According to GGA-PBEsol, the vacancy-O pair (V_Hf–O_i) in orthorhombic hafnium disilicide (HfSi2) (Cmcm, #63) (remark: not checked against measurements) has an E_f − E_f,min for O sites, Hf-rich limit bounded by zero native defect formation energy of 2.81 eV, an E_f − E_f,min for O sites, Si-rich limit bounded by zero native defect formation energy of 0.00 eV and a formation energy relative to the most stable O site, at the midpoint of the chemical potential range of 0.97 eV.
According to RPBE, the vacancy-O pair (V_Ti–O_i) in orthorhombic Al2Ti (Cmmm, #65) (in the setting with a < b) (remark: not checked against measurements) has an E_f − E_f,min for O sites, Al-rich limit bounded by zero native defect formation energy of 0.01 eV, an E_f − E_f,min for O sites, Ti-rich limit bounded by zero native defect formation energy of 1.41 eV and a formation energy relative to the most stable O site, at the midpoint of the chemical potential range of 0.71 eV.
According to r²SCAN, the vacancy-O pair (V_Cu–O_i) in tetragonal copper dialuminide (CuAl2) (I4/mcm, #140) (remark: not checked against measurements) has an E_f − E_f,min for O sites, Cu-rich limit bounded by zero native defect formation energy of 1.22 eV, an E_f − E_f,min for O sites, Al-rich limit bounded by zero native defect formation energy of 0.33 eV and a formation energy relative to the most stable O site, at the midpoint of the chemical potential range of 0.77 eV.
According to GGA-PBEsol, interstitial O next to a vacancy of Al in Al3Zr (I4/mmm) (vacancy on the 4d Al site, D023 structure) (remark: not checked against measurements) has an E_f − E_f,min for O sites, Al-rich limit bounded by zero native defect formation energy of 2.70 eV, an E_f − E_f,min for O sites, Zr-rich limit bounded by zero native defect formation energy of 1.22 eV and a formation energy relative to the most stable O site, at the midpoint of the chemical potential range of 1.65 eV.
At the r²SCAN level, the vacancy-O pair (V_Ti–O_i) in tetragonal titanium trialuminide (Al3Ti) (I4/mmm, #139) (D0₂₂ phase) (remark: not checked against measurements) shows an E_f − E_f,min for O sites, Al-rich limit bounded by zero native defect formation energy of 0.00 eV, an E_f − E_f,min for O sites, Ti-rich limit bounded by zero native defect formation energy of 1.46 eV and a formation energy relative to the most stable O site, at the midpoint of the chemical potential range of 0.47 eV.
According to GGA-PBEsol, an interstitial O atom (O_i) in trigonal Ni2Al3 (P-3m1, #164) (forcing a single Ni atom off its regular site) (remark: not checked against measurements; a lower pair with a displaced host atom isn't counted) has an E_f − E_f,min for O sites, Ni-rich limit bounded by zero native defect formation energy of 0.00 eV, an E_f − E_f,min for O sites, Al-rich limit bounded by zero native defect formation energy of 0.65 eV and a formation energy relative to the most stable O site, at the midpoint of the chemical potential range of 0.19 eV.